DFT results

formula  space group  case  functional  remark  result
gaseous AsO⁻  -  triplet, anion of: arsenic monoxide  ωB97X-D3(BJ)  -  zero point energy (ZPE) 0.055 eV; harm. freq. 883 cm⁻¹
aluminium (Al)  Fm-3m  vacancy-mediated jump of one Hf solute atom into an adjacent vacant Al site, d = 2.83 Å, Δ(x, y, z) = (0, 0.5, 0.5) in fractional coordinates  PBEsol  not checked against measurements  energy barrier Eb 1.10 eV
amorphous Al2O3 film surface with an areal OH density of 7.2/nm²  -  reaction O-[C3H7Cl2Si]* + MoCl5 → O-MoCl4* + [C3H7Cl2Si]Cl at a full inhibitor layer of trichloro(propyl)silane (bound by Si(nPr)Cl3 + H* → SiC3H7Cl2* + HCl; 2.7 per nm²), less one molecule per cell,, in-plane cell area 1.11 nm², pressure of the gas 10 Pa  transition-state theory on rev-vdW-DF2//r2SCAN+rVV10  not checked against measurements; an unconfirmed saddle; one patch of a glass that a learned potential made; the slab has a lower form; with estimated vibrations  lg(r_net / s⁻¹) per site, competing pathways excluded, T = 250 °C -5.1; lg(r_net / s⁻¹) per site, competing pathways excluded, T = 400 °C -4.3; lg(r_net / s⁻¹) per site, competing pathways excluded, T = 550 °C -3.7
(001) face of bare monoclinic WO3  -  ordered monolayer of the carboxylic acid C19H38O2 (R-COOH → RCOO* + H*, R = octadecyl, H* on a surface anion), packing density 1.84 molecules/nm², 1 per supercell  BEEF-vdW on rev-vdW-DF2 geometries  this kind of calculation missed its lab check; such changes were mostly too negative; protons moved, so the layer isn't quite the equation's product  coating-induced vacuum level shift without band bending -1.28 eV